Computed values

compound & space group & system & method & remark & result \\
\hline
amorphous oxide with a metal composition of In:Ga:Zn = 3:2:1 & - & O atom (neighbours Ga at 1.92 Å (which has 5 O), In at 2.17 Å (6 O), In at 2.20 Å (5 O), In at 2.32 Å (5 O)), defect-free, quenched sample 1, 1 eV broadening, energy scale calibrated to ZnO's measured peak & LAK with a full core hole on r2SCAN geometries & not checked against measurements; a learned potential made the glass & peak cross-section of the O K-edge absorption (1st of 2 peaks) 1.29 Mb; peak cross-section of the O K-edge absorption (2nd of 2 peaks) 0.73 Mb \\
luzonite Ga0.75Al0.25As & P-43m & Ag_Al, an ordered alloy & DFT-HSE06 & - & highest stable charge 0.00 e; lowest stable charge -2 e \\